Calculated properties

Compound; Space group; System; Method; Remark; Result
trigonal Ti2Si3C5; P3m1; tantalum replacing titanium (Ta(Ti)) (site 2 of 2), 1 in 6; GGA-PBE; -; "net spin magnetic moment per cell 1 μB; maximum local spin moment 0.127 μB"
orthorhombic ordered In0.5Ga0.5P0.75Sb0.25; Cmm2; neutral gallium-on-antimony antisite defect (Ga(Sb)), 32-atom cell; optB88-vdW; -; "net spin magnetic moment per cell 0.072 μB; maximum local spin moment 0.018 μB"
beta-BiI; C2/m; sulfur replacing iodine (S(I)) (site 2 of 2), 1 in 12; r²SCAN+D3(BJ); doubtful; "net spin magnetic moment per cell 0.000 μB; maximum local spin moment 0.000 μB"
ScAlCO; P63mc; neutral H interstitial, 32-atom cell; r²SCAN; doubtful; "net spin magnetic moment per cell 0.001 μB; maximum local spin moment 0.000 μB"
TaFe2; Fd-3m; neutral Fe-on-Ta antisite, 24-atom cell; LAK; doubtful; net spin magnetic moment per cell 36.63 μB
orthorhombic ordered Hf0.25Zr0.75O2; Pmm2; phosphorus replacing oxygen (P(O)) (site 6 of 6), 1 in 16; SCAN; -; "net spin magnetic moment per cell 1 μB; maximum local spin moment 0.309 μB"
GaAlN2; P3m1; neutral Al vacancy (site 1 of 3), 48-atom cell; GGA-PBEsol; doubtful: the moment doesn't fit the electron count, so bands are partly filled on this k-mesh; "net spin magnetic moment per cell 2.679 μB; maximum local spin moment 0.442 μB"
trigonal SnSi5C6; P3m1; neutral silicon vacancy (V(Si)) (site 4 of 5), 48-atom cell; GGA-PBEsol; doubtful; "net spin magnetic moment per cell 0.122 μB; maximum local spin moment 0.013 μB"
rhombohedral YInAlGaO6; R3; tin replacing indium (Sn(In)), 1 in 4; GGA-PBEsol; doubtful; net spin magnetic moment per cell 0.926 μB
monoclinic K4Ta2Sb2O11N; Pm; far pair; vdW-DF-cx; -; "net spin magnetic moment per cell 2 μB; maximum local spin moment 0.510 μB"
2H-MoTe2; -; iron replacing molybdenum (Fe(Mo)), under -2% of biaxial strain in the (0001) plane, 1 in 8; SCAN; -; "net spin magnetic moment per cell 2 μB; maximum local spin moment 2.606 μB"
trigonal AlSb; P3m1; neutral antimony vacancy (V(Sb)), under -0.75% of biaxial strain in the (0001) plane, 36-atom cell; HSEsol; doubtful; net spin magnetic moment per cell 1 μB
ilmenite-type MnNiO3; R-3; neutral Ni vacancy, 40-atom cell; RPBE; -; "net spin magnetic moment per cell 8 μB; maximum local spin moment 2.536 μB"
rhombohedral K4ZnAs2; R-3m; neutral lithium interstitial (Li(i)), 28-atom cell; PW91; doubtful: the moment doesn't fit the electron count, so bands are partly filled on this k-mesh; "net spin magnetic moment per cell 0.750 μB; maximum local spin moment 0.177 μB"
monoclinic ordered Sc0.5In0.25Al0.25N; C2/m; lead replacing scandium (Pb(Sc)), 1 in 8; LDA; doubtful: the moment doesn't fit the electron count, so bands are partly filled on this k-mesh; "net spin magnetic moment per cell 0.803 μB; maximum local spin moment 0.156 μB"
δ-GaSe; -; iron replacing gallium (Fe(Ga)) (site 1 of 4), 12.5% Fe; LDA+U; doubtful: the moment doesn't fit the electron count, so bands are partly filled on this k-mesh; "net spin magnetic moment per cell 3.579 μB; maximum local spin moment 3.223 μB"
Pb3Se2Te; P-3m1; Ga substituting for Pb (next to 3 Se and 3 Te), under -1.5% of biaxial strain in the (0001) plane ({111} on the underlying cubic axes), 16.7% Ga; AM05; doubtful; "net spin magnetic moment per cell 0.001 μB; maximum local spin moment 0.000 μB"
Li2FeNiO4; I-4m2; neutral Fe-on-Li antisite (site 1 of 2), 32-atom cell; LDA; doubtful; net spin magnetic moment per cell 13.01 μB
trigonal ordered Ge0.625Si0.375; P3m1; phosphorus replacing silicon (P(Si)) (site 3 of 3), 1 in 12; GGA-PBE; doubtful; "net spin magnetic moment per cell 0.178 μB; maximum local spin moment 0.013 μB"
cubic ordered Al0.75In0.25N; Pm-3m; carbon replacing nitrogen (C(N)) (next to 6 Al), 12.5% C; revPBE+D3(BJ); doubtful: the moment doesn't fit the electron count, so bands are partly filled on this k-mesh; "net spin magnetic moment per cell 0.701 μB; maximum local spin moment 0.159 μB"
Na2H6SeSO10; P1; neutral Na vacancy (site 1 of 2), 40-atom cell; GGA-PBEsol; -; "net spin magnetic moment per cell 1 μB; maximum local spin moment 0.115 μB"
monoclinic ordered CuIn0.25Ga0.75O2; P2/m; neutral copper vacancy (V(Cu)) (site 1 of 2), 32-atom cell; rVV10; -; "net spin magnetic moment per cell 0.997 μB; maximum local spin moment 0.141 μB"
trigonal SnPtS4; P-3m1; antimony replacing platinum (Sb(Pt)), 1 in 4; LDA; doubtful; "net spin magnetic moment per cell 0.169 μB; maximum local spin moment 0.017 μB"
BiSbS3; -; neutral antimony vacancy (V(Sb)) in a sheet, 20-atom cell; AM05; doubtful: the moment doesn't fit the electron count, so bands are partly filled on this k-mesh; "net spin magnetic moment per cell 0.594 μB; maximum local spin moment 0.121 μB"
monoclinic ordered In0.2Ga0.4Al0.4N; Cm; neutral nitrogen vacancy (V(N)) (next to 3 Ga and 1 In), 30-atom cell; LDA; doubtful; net spin magnetic moment per cell 0.933 μB
monoclinic ordered Ge1.5Si1.5N4; Pm; neutral germanium vacancy (V(Ge)) (site 2 of 3), 28-atom cell; RPBE; -; "net spin magnetic moment per cell 3.998 μB; maximum local spin moment 0.892 μB"
graphite (C); P63/mmc; neutral C vacancy (site 2 of 2), under +3% of biaxial strain in the (0001) plane, 48-atom cell; LDA; doubtful: the cell's symmetry or starting geometry may have kept it from a lower structure; "net spin magnetic moment per cell 2.002 μB; maximum local spin moment 0.186 μB"
tetragonal BiSi2NbO8; I-4m2; fluorine replacing oxygen (F(O)) (2-fold site), 1 in 24; GGA-PBEsol; -; "net spin magnetic moment per cell 1.001 μB; maximum local spin moment 0.324 μB"
monoclinic ordered Ge0.25Si0.75O2; C2; aluminum replacing silicon (Al(Si)) (site 1 of 2), 1 in 6; LAK; -; "net spin magnetic moment per cell 1 μB; maximum local spin moment 0.171 μB"
Al4PAs2Sb; R3m; neutral As vacancy (site 2 of 2), 32-atom cell; GGA-PBE; doubtful; "net spin magnetic moment per cell 0.068 μB; maximum local spin moment 0.006 μB"
rhombohedral SbNiO3; R3; neutral antimony vacancy (V(Sb)) (site 1 of 2), 40-atom cell; r²SCAN; doubtful; "net spin magnetic moment per cell 0.282 μB; maximum local spin moment 1.632 μB"
AlTlS2; P63/mmc; Mn substituting for Al, 1 in 8; GGA-PBEsol; doubtful: the moment doesn't fit the electron count, so bands are partly filled on this k-mesh; "net spin magnetic moment per cell 3.807 μB; maximum local spin moment 3.354 μB"